Computed values

BaPF [Cmcm]; DFT-r2SCAN; reflection dip wavelength λ<sub>dip</sub> 480 nm; reflectance at the dip minimum 10 %
Ba3SeF3 [R-3]; r2SCAN+rVV10; electron band mass 1.20 m0
Ca<sub>5</sub>AgGa<sub>2</sub> [#140]; DFT-r2SCAN; K<sub>0</sub> 31 GPa
ordered LaGe<sub>1.5</sub>Si<sub>0.5</sub> [#25]; DFT-r2SCAN; average partial charge on lanthanum by Bader partitioning 1.46 e; average partial charge on germanium by Bader partitioning -0.78 e; average partial charge on silicon by Bader partitioning -0.58 e
ZrRu<sub>3</sub>B<sub>2</sub> [#191]; DFT-r2SCAN; plasma frequency ω<sub>p</sub> 4.86 eV; √⟨v_F²⟩ 3.75 ×10⁵ m/s; ρ<sub>0</sub> × λ 9.11 ×10⁻¹⁶ Ω m²; minimum plasma energy ħω_p 4.05 eV; max. plasma freq. 6.15 eV; resistivity–mean free path product along the best axis 6.24 ×10⁻¹⁶ Ω m²
HfIrGe [P-62m]; DFT-r2SCAN; spectral extent of optical hyperbolicity 0.61 eV; average imaginary part of the interband relative permittivity (800–2500 nm) 8.3
La3Pd4Sb4 [Immm]; DFT-r2SCAN; unscreened Drude ħω_p 2.38 eV; minimum Drude plasma frequency over polarization directions 1.46 eV; lowest plasmon excitation energy 12.85 eV; solar energy absorption of an opaque layer 53 %; daylight transmission at 10 nm thickness 34 %; spectral extent of optical hyperbolicity 0.00 eV
La<sub>3</sub>Ta<sub>2</sub>P<sub>2</sub>N<sub>4</sub> [#139]; DFT-r2SCAN; La 5d electron count per atom (filled states) 1.6; centre of gravity of the occupied La 5d states with respect to the Fermi energy -3.58 eV; La 4f electron count per atom (filled states) 0.2; centre of gravity of the occupied La 4f states with respect to the Fermi energy -2.48 eV; Ta 5d electron count per atom (filled states) 3.0; centre of gravity of the occupied Ta 5d states with respect to the Fermi energy -4.14 eV
LaPd4Sn12 [Im-3]; DFT-r2SCAN; ε<sub>2</sub>^inter(3 eV) 14; ε<sub>2</sub>^inter(5 eV) 4.9
SrMgZnSn<sub>2</sub> [#119]; DFT-r2SCAN; EFG V<sub>zz</sub> (Sn) -17.0 ×10²¹ V/m²; asymmetry parameter η of the Sn EFG tensor 0.77
thorium selenite (Th(SeO<sub>3</sub>)<sub>2</sub>) [#14]; DFT-r2SCAN; energy above the convex hull 0.0 meV/atom; E<sub>coh</sub> per atom 5.09 eV/atom; density 5.77 g/cc; formation energy per atom including spin-orbit coupling -1.970 eV/atom
TTB-type K<sub>2</sub>CeNb<sub>5</sub>O<sub>15</sub>; r2SCAN+U; Nb–O nearest-neighbor distance 1.90 Å; Ce–O nearest-neighbor distance 2.62 Å; K–O nearest-neighbor distance 2.81 Å
Ca<sub>3</sub>Rh<sub>2</sub>Si<sub>4</sub> [#12]; DFT-r2SCAN; ε<sub>2</sub>^inter(3 eV) 11; ε<sub>2</sub>^inter(5 eV) 6.6
K<sub>2</sub>ZnS<sub>2</sub> [#72]; r2SCAN+rVV10; conduction-band density-of-states effective mass 0.31 m0; 300 K effective density of conduction-band states N<sub>C</sub> 4.3e+18 cm⁻³; energy distance from the lowest conduction band to the next 1.12 eV; valence-band hole effective mass 3.3 m0; m*<sub>DOS</sub>,h 5.7 m0; effective valence band density of states (300 K) 3.4e+20 cm⁻³
ferrous chloride (FeCl<sub>2</sub>) [#12]; r2SCAN+U+rVV10; average Bader volume of Fe 10.7 Å3; average Bader volume of Cl 27.0 Å3
La<sub>3</sub>Ga<sub>2</sub>Al<sub>3</sub> [#63]; DFT-r2SCAN; EFG V<sub>zz</sub> (Ga) -2.15 ×10²¹ V/m²; asymmetry parameter η of the Ga EFG tensor 0.98; magnitude of C<sub>Q</sub>(Ga) 8.91 MHz; highest Ga NQR frequency 5.12 MHz
PdHg [P213]; DFT-r2SCAN; EFG V<sub>zz</sub> (Pd) 1.25 ×10²¹ V/m²; asymmetry parameter η of the Pd EFG tensor 0.00; magnitude of C<sub>Q</sub>(Pd) 19.9 MHz; highest Pd NQR frequency 5.96 MHz
Ge2 Hf2 Pd1 Zn1 [Pmc2_1, No. 26]; DFT-r2SCAN; EFG V<sub>zz</sub> (Pd) -2.13 ×10²¹ V/m²; asymmetry parameter η of the Pd EFG tensor 0.84; magnitude of C<sub>Q</sub>(Pd) 34.0 MHz; highest Pd NQR frequency 9.21 MHz; EFG V<sub>zz</sub> (Zn) 1.22 ×10²¹ V/m²; asymmetry parameter η of the Zn EFG tensor 0.80
ZrFeIrGa [#216]; DFT-r2SCAN; Ga 4s electron count per atom (filled states) 1.2; centre of gravity of the occupied Ga 4s states with respect to the Fermi energy -7.53 eV; Ga 4p electron count per atom (filled states) 2.5; centre of gravity of the occupied Ga 4p states with respect to the Fermi energy -3.58 eV
SbN<sub>2</sub>F<sub>5</sub> [#71]; r2SCAN+rVV10; G 10.0 GPa; tensile modulus 25.1 GPa; Poisson's ratio σ 0.26; density 3.12 g/cc; bulk modulus of elasticity 9.6 GPa; A^U 12
BaMgAu<sub>4</sub>Ga<sub>2</sub> [#166]; DFT-r2SCAN; Ga 4p electron count per atom (filled states) 2.6; centre of gravity of the occupied Ga 4p states with respect to the Fermi energy -3.30 eV
Al1 Co2 Sc1 Y1 [Imm2, No. 44]; DFT-r2SCAN; density of states at the Fermi level 0.77 per eV per atom
C6H5IO [P21/c]; r2SCAN+rVV10; hole effective mass along c 0.80 m0; m<sub>h</sub>* (∥ b) 3.0 m0
Ni7Ge4 [P-6m2]; DFT-r2SCAN; volume 12 Å³ per atom
NaPuF<sub>5</sub> [#2]; DFT-r2SCAN; net magnetic moment μ 0.6 μB/atom
CsLiSiP<sub>2</sub> [#12]; r2SCAN + SOC; r2SCAN band gap with spin-orbit coupling 0.73 eV
Rb4TlNp3Se8 [R-3m]; r2SCAN+rVV10; formation energy per atom -1.5 eV/atom
YbOs<sub>2</sub>Si<sub>2</sub> [#139]; DFT-r2SCAN; Yb-5d N(E<sub>F</sub>) per eV per Yb atom 0.51; Yb-4f N(E<sub>F</sub>) per eV per Yb atom 2.66; Os-5d N(E<sub>F</sub>) per eV per Os atom 0.90; Si-3p N(E<sub>F</sub>) per eV per Si atom 0.15
Y<sub>3</sub>BiO<sub>3</sub> [#12]; DFT-r2SCAN; splitting of the top two valence bands 0.07 eV
Ca<sub>2</sub>AlRhO<sub>6</sub> [#14]; DFT-HSE06; highest Rh on-site moment magnitude within atom-centered spheres 0.96 Bohr magnetons; highest O on-site moment magnitude within atom-centered spheres 0.14 Bohr magnetons
SrLaMg2Rh [P4/mmm]; DFT-r2SCAN; ε<sub>2</sub>^inter(0.5 eV) 53; ε<sub>2</sub>^inter(0.75 eV) 24; ε<sub>2</sub>^inter(1 eV) 27; ε<sub>2</sub>^inter(1.25 eV) 13; ε<sub>2</sub>^inter(1.5 eV) 10; ε<sub>2</sub>^inter(2 eV) 9.6
alpha-boron suboxide; DFT-r2SCAN; splitting of the top two valence bands 1.04 eV